Relaxed structures from a DFT study of interstitial In near the interface of amorphous HfO2 on amorphous InGaZn4O7

They can include metastable forms and reference structures, such as a clean host or a free molecule. Learned potentials proposed many of the starting structures, and made any amorphous part.

A periodic cell (Ga11Hf40In12O157Zn44, net moment 1 μB), relaxed in r2SCAN:
264
Lattice="11 0 0 0 11 0 0 0 26.5684" pbc="T T T"
O 4.379 8.59 0.095
O 10.93 7.086 0.527
O 2.943 6.437 0.64
O 9.701 9.469 0.833
In 1.484 2.493 0.855
O 6.749 8.96 0.902
Zn 0.127 10.775 1.033
Zn 7.292 7.093 1.081
O 6.141 5.532 1.296
Zn 5.827 1.774 1.437
Zn 2.841 8.351 1.389
O 1.85 9.954 1.412
O 1.276 4.455 1.5
O 5.123 10.954 1.506
In 7.981 10.498 1.566
O 10.842 1.555 1.969
Zn 4.38 5.943 1.965
Zn 10.161 7.92 2.144
Zn 3.288 0.035 2.174
O 7.726 1.441 2.26
O 2.582 1.831 2.515
O 5.286 3.25 2.536
Zn 5.515 9.144 2.491
O 8.868 4.091 2.556
Zn 6.881 4.273 2.622
Ga 9.264 2.322 2.668
O 8.402 7.244 2.734
O 4.207 7.794 2.809
Zn 1.415 5.107 3.281
O 3.396 5.418 3.628
O 0.091 6.511 3.61
O 7.027 9.951 3.567
Zn 0.935 1.805 3.718
In 3.694 3.186 3.797
O 10.213 9.15 3.882
In 9.04 5.656 3.988
O 3.972 10.591 4.032
Zn 5.792 0.251 4.377
O 9.895 1.814 4.417
Zn 8.19 8.637 4.356
O 1.667 3.481 4.534
O 7.089 4.805 4.532
Ga 3.57 7.095 4.5
O 2.158 8.381 4.573
Ga 0.379 7.955 4.729
Zn 10.094 10.889 4.758
O 5.046 2.075 5.064
O 1.21 0.301 5.151
Ga 2.703 10.065 5.189
Zn 6.417 3.335 5.523
O 8.154 7.148 5.6
O 4.971 7.417 5.636
O 10.024 4.952 5.777
Zn 6.412 6.162 5.783
Zn 9.497 3.024 5.88
Zn 1.048 4.639 6.065
O 8.985 10.287 6.235
O 2.349 6.068 6.348
O 6.027 10.806 6.385
O 0.081 7.92 6.552
Ga 1.117 1.438 6.665
O 7.792 2.338 6.737
Zn 5.383 8.965 6.697
Zn 4.663 1.247 6.759
O 3.29 9.504 6.895
Ga 7.727 0.412 6.954
O 0.249 3.028 7.016
O 5.554 4.68 6.957
In 9.466 6.58 7.122
O 2.816 1.181 7.404
Zn 3.788 5.346 7.439
Zn 2.041 7.671 7.544
Zn 10.379 9.541 7.5
O 0.065 0.388 7.781
O 8.19 5.086 8.226
O 6.453 8.252 8.272
In 6.663 3.549 8.444
Zn 9.841 3.848 8.383
Ga 2.676 10.51 8.445
O 5.256 1.991 8.476
O 7.712 0.192 8.784
O 10.789 5.583 8.808
O 3.579 6.96 8.83
O 9.424 8.113 8.844
O 1.377 9.176 8.762
O 2.812 4.209 8.963
Zn 3.397 2.372 9.224
In 6.903 6.427 9.448
Zn 4.741 8.403 9.375
Ga 0.287 1.088 9.456
Zn 5.782 0.543 9.644
O 4.212 10.263 9.57
O 10.717 2.777 9.846
In 7.71 9.304 9.844
O 2.068 0.817 9.882
O 5.652 4.839 10.05
Ga 10.026 6.746 10.075
In 1.047 4.498 10.164
In 3.768 5.594 10.447
O 10.171 0.066 10.489
Zn 8.298 1.282 10.487
O 7.52 3.063 10.468
In 0.259 9.259 10.554
O 6.084 7.956 10.807
O 8.468 6.211 10.928
O 4.228 2.03 11.046
O 0.547 7.204 11.02
O 6.93 10.957 11.152
Zn 5.751 3.255 11.459
O 9.056 8.878 11.479
In 3.449 10.993 11.542
Zn 8.586 4.353 11.577
O 2.466 4.517 11.797
O 10.583 4.517 11.76
Zn 10.628 2.557 11.996
O 1.751 9.767 11.993
O 3.824 6.831 12.221
Zn 2.154 7.855 12.18
Zn 9.318 10.615 12.328
O 9.024 1.556 12.437
Zn 2.82 2.619 12.383
Ga 5.266 7.981 12.548
Zn 8.354 7.452 12.607
O 4.781 9.749 12.625
O 1.063 1.809 12.981
Zn 6.403 10.848 13.019
O 5.167 4.034 13.175
Zn 0.245 5.646 13.174
O 6.612 7.082 13.445
O 3.715 0.948 13.499
O 8.226 4.155 13.524
Zn 3.473 5.15 13.586
O 6.527 1.682 13.842
O 1.402 7.128 13.78
Zn 1.088 10.909 13.755
Zn 6.523 5.129 13.926
O 9.606 6.685 13.926
O 10.259 9.998 13.893
Ga 8.256 2.348 13.982
O 2.935 3.276 14.324
O 7.246 9.616 14.275
Zn 10.794 8.189 14.42
Zn 4.088 10.271 14.647
Hf 4.785 2.285 14.715
O 10.883 4.272 14.695
O 4.545 8.256 14.794
O 2.177 9.731 14.919
Hf 1.137 2.733 14.99
O 9.349 1.554 15.247
Hf 9.249 5.262 15.421
O 3.115 5.772 15.44
Hf 8.787 10.345 15.409
Hf 2.603 7.724 15.46
O 1.028 0.903 15.639
O 7.253 5.902 15.621
Hf 6.525 7.868 15.569
O 4.76 0.717 16.044
O 5.065 3.784 16.075
O 8.502 8.352 16.129
O 8.157 3.732 16.208
O 0.676 7.856 16.198
O 7.534 0.472 16.533
O 10.324 9.969 16.607
O 1.844 3.344 16.795
Hf 1.358 10.319 16.918
O 5.384 6.602 17.028
O 5.914 9.132 17.046
Hf 3.374 4.677 17.147
O 9.79 6.025 17.179
O 2.915 8.82 17.213
Hf 8.719 2.062 17.283
Hf 6.58 4.731 17.401
Hf 10.146 8.033 17.516
Hf 5.851 0.105 17.681
O 1.99 0.745 18.117
O 10.222 3.515 18.076
Hf 4.481 7.954 18.21
O 10.186 1.016 18.281
O 2.969 6.28 18.322
O 7.241 2.924 18.362
Hf 0.908 2.333 18.514
O 4.876 4.314 18.523
O 0.36 9.417 18.668
O 7.657 5.835 18.757
O 8.754 8.696 18.915
O 7.534 0.375 18.978
O 4.74 9.91 18.98
O 5.09 1.517 19.213
O 2.306 3.838 19.198
Hf 9.537 5.119 19.213
O 0.27 6.872 19.309
Hf 9.369 10.624 19.589
O 5.622 7.438 19.841
Hf 4.176 3.249 20.096
Hf 1.821 5.693 20.098
Hf 7.652 7.71 20.293
Hf 7.204 2.019 20.356
O 8.641 3.662 20.413
Hf 1.076 8.795 20.41
O 0.635 2.014 20.509
O 2.742 7.58 20.638
O 2.393 10.336 20.577
Hf 4.349 10.995 20.569
O 10.943 4.683 20.728
O 8.993 1.15 20.849
O 8.971 6.424 20.935
O 5.878 3.443 21.113
O 10.875 10.365 21.067
O 3.33 1.692 21.197
O 3.541 4.994 21.199
O 8.342 9.536 21.274
O 6.166 0.523 21.418
Hf 10.031 2.759 21.575
Hf 4.676 7.393 21.682
Hf 1.577 0.738 21.857
O 4.695 9.459 21.897
O 10.943 7.992 22.058
O 6.701 8 22.151
O 1.383 5.935 22.309
Hf 10.187 5.911 22.493
O 5.736 5.897 22.624
O 7.807 2.531 22.657
Hf 6.583 10.047 22.719
O 10.822 1.158 22.945
O 1.688 3.218 22.934
Hf 9.877 9.872 22.856
Hf 6.52 4.08 22.985
O 1.633 9.712 23.006
Hf 2.904 4.65 23.14
O 10.274 3.954 23.208
O 8.252 5.487 23.433
O 3.553 7.281 23.367
Hf 1.521 7.701 23.467
O 4.596 3.486 23.625
O 8.274 10.894 23.551
O 2.354 0.98 23.788
O 8.823 8.262 23.764
Hf 7.089 7.081 24.086
O 5.709 0.589 24.203
O 10.924 6.71 24.45
Hf 0.513 2.45 24.508
O 6.054 8.892 24.49
Hf 7.728 1.503 24.656
O 10.768 9.663 24.73
Hf 4.05 1.871 24.836
O 2.415 5.661 24.843
Zn 9.12 4.139 24.911
O 7.172 3.577 24.972
Hf 1.835 10.413 25.015
O 9.52 2.087 25.104
O 5.584 6.091 25.228
O 2.117 8.386 25.292
Hf 3.89 7.122 25.463
O 2.384 2.912 25.579
Hf 9.83 8.086 25.632
O 10.963 4.093 25.741
O 3.656 0.016 25.751
O 8.164 6.996 25.894
O 0.801 0.874 26.026
Hf 5.542 10.167 26.056
O 7.276 0.351 26.286
Zn 5.889 4.381 26.264
O 5.107 2.574 26.352
Hf 1.081 5.61 26.428

A periodic cell (Ga11Hf40In12O157Zn44, charge +2, net moment 1 μB), relaxed in r2SCAN:
264
Lattice="11 0 0 0 11 0 0 0 26.5684" pbc="T T T"
O 4.41 8.61 0.058
O 2.977 6.437 0.6
O 10.964 7.111 0.562
In 1.396 2.56 0.844
O 6.777 8.94 0.854
O 9.693 9.47 0.884
Zn 0.069 10.818 0.999
Zn 7.321 7.08 1.088
O 1.867 10.012 1.121
O 6.134 5.536 1.282
Zn 2.817 8.375 1.269
Zn 5.858 1.795 1.432
O 1.296 4.512 1.51
O 5.17 10.97 1.457
In 7.961 10.484 1.585
Zn 4.365 5.935 1.934
Zn 3.29 0.082 1.989
O 10.791 1.563 1.998
Zn 10.146 7.903 2.187
O 7.71 1.417 2.327
Zn 5.502 9.134 2.402
O 2.543 1.835 2.457
O 5.295 3.251 2.56
O 8.856 4.09 2.602
Zn 6.882 4.311 2.605
O 4.157 7.824 2.726
Ga 9.23 2.324 2.757
O 8.392 7.23 2.761
Zn 1.397 5.145 3.301
O 7.003 9.9 3.526
O 3.391 5.456 3.633
Zn 0.91 1.837 3.707
In 3.638 3.197 3.73
O 0.067 6.505 3.654
O 3.925 10.538 3.834
O 10.254 9.141 3.892
In 8.996 5.661 4.049
Zn 5.727 0.216 4.26
Ga 3.605 7.171 4.402
O 9.889 1.826 4.487
O 1.651 3.501 4.487
O 7.029 4.797 4.527
Zn 8.181 8.684 4.47
O 2.151 8.361 4.707
Zn 10.11 10.897 4.706
Ga 0.355 7.922 4.795
O 4.901 2.009 5.003
O 1.217 0.307 5.107
Ga 2.71 10.102 5.08
Zn 6.291 3.271 5.351
O 8.106 7.127 5.638
O 4.917 7.427 5.639
O 9.946 4.92 5.81
Zn 6.355 6.146 5.777
Zn 9.475 3.018 6.09
Zn 0.946 4.526 6.104
O 8.872 10.247 6.059
O 6.049 10.821 6.233
O 2.127 5.98 6.483
Ga 1.013 1.376 6.642
O 7.678 2.355 6.625
O 10.935 7.869 6.582
Zn 5.399 9.006 6.637
Zn 4.492 1.071 6.651
Ga 7.696 0.44 6.828
O 5.345 4.644 6.796
O 3.533 9.966 6.751
O 0.238 2.949 7.011
In 9.378 6.463 7.211
Zn 3.687 5.381 7.403
Zn 10.145 9.503 7.44
O 2.667 1.325 7.489
O 10.841 0.352 7.691
Zn 1.746 7.471 7.656
In 6.46 3.547 8.229
O 7.831 5.222 8.156
O 5.099 1.969 8.324
O 6.304 8.3 8.276
Ga 2.653 10.587 8.355
O 1.461 9.172 8.535
O 7.681 0.194 8.651
O 9.221 8.206 8.731
O 3.476 6.951 8.844
O 2.635 4.242 9.015
O 10.45 5.735 9.019
Zn 3.3 2.42 9.133
Ga 10.995 1.169 9.329
Zn 4.6 8.437 9.338
Zn 5.766 0.539 9.373
In 6.716 6.467 9.482
O 4.132 10.319 9.545
Zn 8.939 4.325 9.656
In 7.638 9.349 9.788
O 1.727 0.613 9.853
O 10.475 2.821 9.917
O 5.456 4.842 9.949
In 0.816 4.524 10.01
O 7.409 3.042 10.131
Ga 9.841 7.215 10.265
In 0.647 9.607 10.417
O 10.021 10.961 10.408
Zn 8.187 1.307 10.479
In 3.598 5.598 10.461
O 8.412 6.012 10.744
O 5.971 7.986 10.787
O 0.569 7.55 10.885
O 6.746 0.013 10.966
O 4.045 2.122 10.984
Zn 5.726 3.348 11.308
O 8.93 8.615 11.38
In 3.582 0.049 11.536
O 10.634 4.588 11.838
O 2.29 4.61 11.864
Zn 10.537 2.613 11.993
O 1.936 9.838 12.06
O 3.78 6.848 12.205
Zn 2.104 7.894 12.165
O 8.964 1.57 12.343
Zn 9.372 10.512 12.282
Zn 2.708 2.669 12.365
Zn 8.949 5.349 12.442
Ga 5.227 7.974 12.52
O 4.842 9.761 12.727
Zn 6.372 0 12.868
O 0.985 1.865 13.005
O 5.168 4.055 13.074
Zn 8.182 8.065 13.145
Zn 0.748 5.394 13.201
O 3.666 0.94 13.494
Zn 3.566 5.16 13.573
O 6.491 7.127 13.565
O 7.862 10.028 13.552
O 8.215 4.153 13.734
O 1.429 7.109 13.746
O 6.493 1.729 13.805
O 10.438 9.896 13.816
Zn 1.153 10.904 13.762
Ga 8.259 2.297 13.919
O 9.437 6.657 13.909
Zn 6.469 5.072 14.02
O 2.916 3.274 14.324
Zn 10.798 8.066 14.365
Hf 4.758 2.243 14.704
O 10.918 4.349 14.745
Zn 4.034 10.244 14.665
O 4.446 8.25 14.886
Hf 1.107 2.734 15.007
O 2.132 9.691 15.032
O 9.353 1.558 15.218
Hf 8.874 10.288 15.346
O 3.159 5.763 15.39
Hf 9.249 5.269 15.53
Hf 2.507 7.682 15.536
O 1.002 0.903 15.649
O 7.19 5.817 15.722
Hf 6.238 7.666 15.743
O 8.096 8.478 15.686
O 4.767 0.676 16.032
O 5.098 3.767 16.009
O 0.565 7.433 16.122
O 8.237 3.724 16.329
O 7.533 0.353 16.452
O 10.387 9.679 16.535
O 1.83 3.351 16.812
Hf 1.34 10.399 16.985
Hf 3.388 4.651 17.093
O 5.797 9.038 17.147
O 5.224 6.496 17.155
Hf 8.721 1.956 17.262
O 2.725 8.758 17.323
O 9.685 6.012 17.353
Hf 6.562 4.622 17.451
Hf 5.852 0.016 17.681
Hf 10.433 7.889 17.724
O 2.056 0.796 18.149
O 10.187 3.414 18.148
O 10.248 0.893 18.155
O 2.875 6.191 18.277
O 7.252 2.845 18.375
Hf 4.304 7.904 18.376
O 4.829 4.18 18.484
Hf 0.913 2.341 18.559
O 7.535 5.748 18.828
O 8.797 8.615 18.795
O 0.379 9.505 18.754
O 7.572 0.305 18.909
O 4.639 9.902 18.994
O 5.136 1.458 19.246
O 2.289 3.784 19.273
Hf 9.386 4.971 19.271
O 0.45 7.029 19.351
Hf 9.424 10.546 19.566
O 5.659 7.454 19.842
Hf 4.177 3.19 20.113
Hf 1.865 5.646 20.107
Hf 7.682 7.7 20.238
Hf 7.195 1.934 20.335
O 0.624 1.989 20.541
O 8.569 3.62 20.494
O 2.922 7.603 20.462
Hf 1.155 8.796 20.47
O 2.431 10.336 20.641
Hf 4.381 10.969 20.612
O 10.931 4.712 20.683
O 9.023 1.123 20.757
O 9.023 6.423 20.872
O 5.891 3.38 21.112
O 10.907 10.35 21.102
O 3.36 1.663 21.244
O 3.592 4.995 21.172
O 8.4 9.491 21.207
O 6.226 0.464 21.42
Hf 10.005 2.693 21.62
Hf 4.745 7.382 21.692
Hf 1.593 0.73 21.897
O 4.751 9.434 21.928
O 6.77 7.956 22.136
O 10.976 7.97 22.086
O 1.443 5.963 22.262
Hf 10.222 5.902 22.455
O 5.761 5.862 22.645
O 7.873 2.477 22.663
Hf 6.649 9.996 22.724
O 1.768 3.235 22.943
Hf 9.949 9.839 22.896
O 10.826 1.167 22.953
Hf 6.573 4.045 22.952
Hf 2.983 4.667 23.131
O 1.613 9.695 23.058
O 10.339 3.953 23.199
O 3.57 7.298 23.344
O 8.302 5.474 23.374
Hf 1.536 7.679 23.524
O 8.33 10.872 23.532
O 4.647 3.476 23.621
O 2.318 0.977 23.846
O 8.858 8.253 23.782
Hf 7.141 7.042 24.084
O 5.763 0.558 24.208
Hf 0.569 2.46 24.499
O 10.945 6.687 24.487
O 6.096 8.851 24.474
Hf 7.779 1.486 24.648
O 2.437 5.686 24.809
O 10.778 9.668 24.798
Hf 4.062 1.888 24.85
O 7.218 3.575 24.942
Zn 9.172 4.13 24.905
O 9.561 2.1 25.094
Hf 1.853 10.409 25.13
O 5.621 6.083 25.226
O 2.134 8.362 25.331
Hf 3.946 7.131 25.434
O 2.431 2.923 25.606
O 3.707 0.034 25.746
Hf 9.841 8.076 25.672
O 0.017 4.08 25.77
O 8.201 6.938 25.898
O 0.793 0.924 26.047
Hf 5.601 10.176 26.009
Zn 5.929 4.381 26.232
O 7.337 0.347 26.29
O 5.161 2.578 26.345
Hf 1.109 5.646 26.411

A periodic cell (Ga11Hf40In12O157Zn44, charge +3), relaxed in r2SCAN:
264
Lattice="11 0 0 0 11 0 0 0 26.5684" pbc="T T T"
O 4.38 8.61 0.13
O 10.946 7.107 0.552
O 2.944 6.464 0.652
In 1.482 2.503 0.846
O 6.779 8.96 0.88
O 9.709 9.495 0.853
Zn 0.162 10.77 1.019
Zn 7.302 7.085 1.071
O 6.149 5.525 1.32
Zn 5.848 1.776 1.408
Zn 2.812 8.371 1.36
O 1.295 4.461 1.52
In 7.981 10.515 1.538
O 5.127 10.96 1.538
O 1.821 9.946 1.591
Zn 4.382 5.97 1.941
O 10.859 1.558 1.99
Zn 10.161 7.945 2.143
Zn 3.297 0.04 2.204
O 7.752 1.436 2.279
Zn 5.539 9.142 2.43
O 2.589 1.849 2.52
O 5.332 3.216 2.582
O 8.881 4.084 2.618
Zn 6.896 4.282 2.636
Ga 9.285 2.318 2.672
O 8.414 7.245 2.748
O 4.234 7.816 2.805
Zn 1.441 5.117 3.29
O 7.032 9.954 3.565
Zn 0.956 1.809 3.717
O 3.415 5.439 3.654
O 0.097 6.475 3.677
In 3.699 3.196 3.774
O 10.226 9.136 3.901
In 9.042 5.671 4.011
O 3.945 10.625 4.088
Zn 8.188 8.64 4.348
Zn 5.774 0.222 4.366
O 9.907 1.805 4.43
Ga 3.621 7.148 4.455
O 1.695 3.474 4.57
O 7.094 4.806 4.565
O 2.169 8.365 4.625
Ga 0.388 7.943 4.751
Zn 10.113 10.88 4.752
O 5.026 2.082 5.078
O 1.196 0.305 5.171
Ga 2.683 10.062 5.222
Zn 6.373 3.348 5.519
O 8.147 7.156 5.609
O 4.945 7.409 5.691
O 9.99 4.942 5.826
Zn 6.404 6.174 5.784
Zn 9.469 3.021 5.862
Zn 1.029 4.622 6.091
O 8.977 10.305 6.215
O 6.013 10.807 6.395
O 2.265 6.041 6.484
O 0.054 7.935 6.57
Zn 4.617 1.229 6.742
Ga 1.083 1.431 6.683
O 7.781 2.354 6.741
Zn 5.354 8.972 6.733
Ga 7.72 0.418 6.939
O 3.271 9.521 6.935
O 0.202 3.014 7.014
O 5.528 4.699 6.969
In 9.451 6.591 7.133
O 2.784 1.198 7.42
Zn 3.781 5.387 7.462
Zn 10.35 9.549 7.51
Zn 1.976 7.653 7.626
O 0.039 0.386 7.799
O 8.165 5.085 8.229
O 6.43 8.225 8.304
O 5.232 2.01 8.443
In 6.629 3.571 8.446
Zn 9.844 3.894 8.377
Ga 2.635 10.512 8.474
O 7.738 0.183 8.754
O 10.76 5.613 8.849
O 9.331 8.062 8.794
O 1.321 9.185 8.802
O 3.58 6.964 8.902
O 2.776 4.222 9.017
Zn 3.371 2.376 9.223
Ga 0.255 1.098 9.473
In 6.925 6.45 9.497
Zn 4.736 8.408 9.451
Zn 5.782 0.557 9.563
O 4.198 10.271 9.568
O 10.693 2.801 9.812
In 7.705 9.325 9.845
O 2.043 0.829 9.889
O 5.664 4.865 10.021
Ga 10.004 6.819 10.117
In 1.014 4.519 10.187
O 7.516 3.056 10.432
O 10.148 0.091 10.519
Zn 8.309 1.268 10.527
In 3.785 5.571 10.485
In 0.261 9.314 10.654
O 6.123 7.974 10.848
O 8.464 6.205 10.946
O 4.222 2.063 11.035
O 0.568 7.228 10.999
O 6.868 10.979 11.063
O 9.14 8.819 11.372
In 3.48 0.013 11.541
Zn 5.781 3.234 11.48
Zn 8.589 4.352 11.582
O 10.589 4.5 11.768
O 2.442 4.551 11.791
Zn 10.601 2.538 12.04
O 1.833 9.749 11.976
O 3.866 6.856 12.192
Zn 2.18 7.849 12.203
O 8.995 1.569 12.441
Zn 2.822 2.638 12.382
Zn 9.187 10.547 12.444
Ga 5.291 7.999 12.629
O 4.813 9.771 12.649
Zn 8.386 7.555 12.685
O 1.081 1.812 12.95
Zn 6.349 10.983 12.945
O 5.144 4.104 13.114
Zn 0.242 5.614 13.208
O 3.697 0.939 13.481
O 8.217 4.152 13.499
O 6.665 7.141 13.522
Zn 3.464 5.167 13.597
O 7.723 9.888 13.725
O 6.494 1.764 13.795
O 1.455 7.059 13.766
O 10.417 9.928 13.824
Zn 1.139 10.895 13.763
Zn 6.531 5.135 13.898
O 9.62 6.664 13.939
Ga 8.256 2.348 14.028
O 2.931 3.277 14.309
Zn 10.855 8.149 14.438
Hf 4.76 2.269 14.728
O 10.856 4.23 14.681
Zn 4.079 10.246 14.654
O 4.586 8.219 14.765
O 2.197 9.662 14.931
Hf 1.134 2.711 14.983
O 9.389 1.496 15.231
Hf 9.232 5.221 15.426
O 3.164 5.749 15.438
Hf 8.848 10.298 15.357
Hf 2.588 7.68 15.511
O 1.09 0.874 15.614
O 7.215 5.795 15.65
Hf 6.423 7.706 15.707
O 4.759 0.68 16.018
O 8.381 8.377 16.028
O 8.161 3.623 16.14
O 5.049 3.748 16.069
O 0.683 7.642 16.196
O 7.523 0.378 16.453
O 10.421 9.83 16.501
O 1.814 3.337 16.782
Hf 1.397 10.338 16.949
Hf 3.359 4.645 17.149
O 5.348 6.57 17.079
O 5.861 9.093 17.062
O 9.727 5.998 17.189
O 2.893 8.817 17.24
Hf 8.713 1.972 17.265
Hf 6.571 4.633 17.416
Hf 10.188 7.987 17.528
Hf 5.854 0.065 17.672
O 2.013 0.775 18.127
O 10.176 3.461 18.08
O 10.217 0.937 18.21
O 7.243 2.881 18.336
O 2.945 6.264 18.287
Hf 4.422 7.931 18.29
Hf 0.89 2.338 18.52
O 4.856 4.269 18.514
O 7.616 5.765 18.745
O 0.357 9.418 18.661
O 7.564 0.377 18.907
O 8.751 8.676 18.872
O 4.731 9.897 18.99
O 5.111 1.496 19.218
O 2.291 3.837 19.19
Hf 9.487 5.077 19.214
O 0.281 6.894 19.284
Hf 9.385 10.595 19.576
O 5.641 7.43 19.856
Hf 4.163 3.238 20.11
Hf 1.815 5.688 20.087
Hf 7.19 1.994 20.334
Hf 7.659 7.727 20.299
O 8.61 3.646 20.418
Hf 1.088 8.788 20.406
O 0.61 2.013 20.508
O 2.792 7.589 20.552
O 2.392 10.332 20.56
Hf 4.35 10.992 20.572
O 10.924 4.688 20.725
O 8.989 1.136 20.812
O 8.967 6.418 20.911
O 5.877 3.423 21.11
O 10.878 10.358 21.059
O 3.319 1.685 21.188
O 3.541 4.996 21.183
O 8.355 9.524 21.253
O 6.182 0.502 21.408
Hf 9.999 2.743 21.587
Hf 4.686 7.399 21.693
Hf 1.567 0.731 21.837
O 4.689 9.461 21.909
O 10.935 7.99 22.062
O 6.706 8.002 22.165
O 1.392 5.964 22.288
Hf 10.191 5.904 22.467
O 7.832 2.52 22.659
O 5.724 5.896 22.655
Hf 6.569 10.046 22.737
O 10.823 1.16 22.945
Hf 9.875 9.869 22.852
O 1.709 3.264 22.956
Hf 6.531 4.076 22.967
O 1.632 9.711 22.984
Hf 2.933 4.689 23.141
O 10.283 3.952 23.213
O 8.256 5.492 23.413
O 3.534 7.282 23.358
Hf 1.502 7.706 23.488
O 4.606 3.493 23.625
O 8.271 10.888 23.552
O 2.36 1.001 23.765
O 8.812 8.275 23.784
Hf 7.093 7.072 24.093
O 5.702 0.582 24.209
Hf 0.523 2.477 24.495
O 10.924 6.707 24.471
O 6.016 8.876 24.504
Hf 7.745 1.514 24.645
O 10.78 9.655 24.723
Hf 4.047 1.888 24.835
Zn 9.125 4.15 24.911
O 2.419 5.69 24.857
O 7.174 3.584 24.96
Hf 1.834 10.436 24.971
O 9.529 2.092 25.11
O 5.584 6.111 25.262
O 2.135 8.423 25.299
Hf 3.898 7.157 25.459
O 2.385 2.918 25.585
Hf 9.832 8.085 25.633
O 3.642 0.029 25.764
O 10.968 4.096 25.764
O 8.181 6.969 25.901
O 0.818 0.871 26.04
Hf 5.53 10.181 26.042
Zn 5.886 4.394 26.246
O 7.245 0.391 26.301
O 5.097 2.598 26.365
Hf 1.083 5.62 26.433
